Formula  Case  Method  Remark  Result
gas-phase ligand exchange between Si(CH3)3(N(CH3)2) and GeH4 to give SiH(CH3)2(N(CH3)2) and GeH3CH3  -  PBE0-D3(BJ)//ωB97X-D3(BJ)  not checked against measurements  enthalpy of the singlet transition state relative to the separated reactants at 298 K 301.3 kJ mol⁻¹
bare (111)-oriented rhodium surface  O atom (bonded to C; O-C 1.15 Å; one of 2 alike) of intact adsorbed dicobalt hexacarbonyl tert-butylacetylene, surface concentration Γ = 1.01 nm⁻²  PBEsol ΔSCF on r²SCAN+rVV10 geometries  its lab check passed, but had no case like this; partly dissociated, with a bond stretched by over 18%; at best metastable, as a reacted form is lower; a charge-transfer final state, so the main line may lie higher  E_B(O 1s) (E_F = 0, calibrated to one experimental line) 532.15 eV
Ni(111) surface with an adatom  reaction Ni(CH3COO)* → Ni(CH3COO)(g) at the added Ni atom (originally bonded to 3 Ni), cell area 1.30 nm²  rev-vdW-DF2//r²SCAN+rVV10  not checked against measurements  etch product desorption energy 3.48 eV
near-interface V_O, SiO2 on Si-strained Si0.75Ge0.25(001)  5.7 Å into the amorphous SiO2 from interface 1, total charge 0, reaction: Si-Si + HF → Si-F + H-Si  RPBE + transition-state theory with a kT/h prefactor  one path at one site in one model; not checked against measurements  decadic logarithm of the ZPVE-corrected rate constant of the reverse reaction in s⁻¹ at 125 °C -24.8; decadic logarithm of the ZPVE-corrected rate constant of the reverse reaction in s⁻¹ at 400 °C -9.2
β-Si3N4(0001) surface terminated with 6.0 NH2 and 6.0 NH per nm²  band of the symmetric Si-N stretch of NH bonded to two Si (mixed with the rock of CH3 bonded to Si; symmetric Si-C stretch of CH3 bonded to Si; one mode per cell) at the reacting site after the step N-H* + SiMe3Cl → N-SiMe2Cl* + CH4, simulation cell of 1.5 nm²  rev-vdW-DF2  not checked against measurements; the product may have lower forms; less sure, as it couples to atoms that were held  IR intensity per cell with the field normal to the surface 5.7 km/mol
a 3-atom Au cluster on bare rutile TiO2(110)  lowest flat-lying form  r²SCAN+rVV10  depends on the slab's thickness  shortest Au-Au bond length in the cluster 2.55 Å; nearest-neighbor distance to a surface O atom 2.23 Å; total Bader charge of the cluster 0.13 e; sum of the Hirshfeld spin moments of the cluster atoms 0.6 μB; cluster/support interaction energy with the isolated cluster kept at its adsorbed geometry (positive for attraction) 2.84 eV
m-HfO2(-111) + 0.8 HF nm⁻² (added to the bare surface)  recoil ejection of F from the surface, T = 0 K, cell area A = 1.31 nm², E_recoil = 8.47 eV, outward and ⊥ surface, F bound to 2 substrate Hf atoms, height −0.81 Å relative to the topmost atom, single trajectory  r²SCAN molecular dynamics  the fragment may still share charge with the slab where its flight was stopped  atomic-sphere-projected spin magnetic moment of the fluorine at 54.76 fs into the trajectory 0.25 μB
Janus monolayer Ge2STe of SnS type with Ge–S in the top sublayer and Ge–Te in the bottom sublayer  polar distortion turned 90° onto the zigzag axis, polar-phase cell  LDA  not checked against measurements; the gap closes away from the polar form, so it's sensitive to the k-mesh  ΔE vs. the polar structure 92.03 meV per 4-atom cell
Mn monomer at a close-packed step on Au(100)  -  r²SCAN+rVV10  this method missed its lab check on barriers  energy barrier for adatom hops across the upper terrace 0.792 eV; edge-diffusion activation barrier at the lower step edge (hop mechanism) 0.510 eV; hopping barrier for interlayer transport down the step, measured from the upper-edge site 0.962 eV; Ehrlich–Schwoebel barrier for hopping (step-descent saddle energy minus terrace saddle energy) 0.241 eV; activation energy for step descent via the exchange mechanism, starting at the upper edge 0.267 eV; Ehrlich–Schwoebel barrier for exchange (step-descent saddle energy minus terrace saddle energy) -0.455 eV
cyclo[CCCH2CH2CH(O)CCHCH](ads) on Ir(100)  -  r²SCAN+rVV10//rev-vdW-DF2  the same calculation in rev-vdW-DF2 missed its lab check  formation energy relative to H2O(g), CH4(g) and H2(g) 7.67 eV
zinc blende gallium arsenide  defect pair of a S-on-As substitution and an O-on-As substitution (S_As–O_As), charge +1, spin 1/2, about Cs symmetry, nucleus: As with 4 Ga at 2.45 to 2.47 Å, 10.12 Å from the atom with the most spin  HSE06  this charge is never the stable one; rough, as it's sensitive to the k-mesh  ⁷⁵As NQCC -8.98 MHz; asymmetry parameter η 0.21
SiMe2(NMe2)2 adsorbed on θ-TaN(0001), with a full layer of NH in the places of the next N  adsorbed as the whole molecule, 1.12 per square nanometre  r²SCAN+rVV10 in VASP  not checked against measurements; may be in another magnetic state; an idealized termination  adsorbate binding energy E_b (more negative = stronger binding) -0.70 eV
tetragonal (P42/nmc) ZrO2 co-doped with 12.5 at.% La and 6.25 at.% Mo (cation basis)  fully relaxed, single Zr26La4Mo2O64 SQS  PBEsol  the same calculation in r2SCAN+rVV10 missed its lab check; the tetragonal cell is distorted, and is tetragonal only on average  average low-frequency dielectric constant at constant strain 50.4; lowest principal static dielectric constant at constant strain 25.0; intermediate principal static dielectric constant at constant strain 48.5; maximum principal value of the clamped static dielectric tensor (constant strain) 77.6
clean Ge(100)-p(2×2) with buckled dimers  C atom (in CH3; bonded to 3 H, and to Ge of the surface; one of 2 alike) of the adsorbed product of the step InMe2* → InMe* + Me* (earlier: InMe3 dissociates at its bond to Me), surface concentration Γ = 0.78 nm⁻²  PBEsol ΔSCF on r²SCAN+rVV10 geometries  not checked against measurements; the product may have lower forms  C 1s core-level shift (CLS) referenced to C with 3 H and one In as bonded neighbors in the free TMIn molecule -0.84 eV
single nitrogen vacancy near the interface of fully strained Al0.5Ga0.5N on (0001)-oriented GaN  3.5 Å into Al0.5Ga0.5N from interface 1, Ga-face GaN (0001) / Al0.5Ga0.5N, mixed 2 Al, 2 Ga coordination  HSE06  one site in one model; this method missed its lab check  one third of the trace of the 69Ga hyperfine tensor A, atom with the most spin, charge state +2 106.5 MHz
am-In2O3  O atom (bonded to 4 In; 3.44 Å from the defect) at an O vacancy holding two H (charge 0; as two H on metals; the missing O was bonded to 3 In; nearest metals In at 2.2 Å, In at 2.3 Å, In at 2.4 Å, In at 3.2 Å and In at 3.2 Å)  HSE06 on r²SCAN geometries  such values missed their lab check; a learned potential made the glass  ¹⁷O QCC (C_Q) -2.54 MHz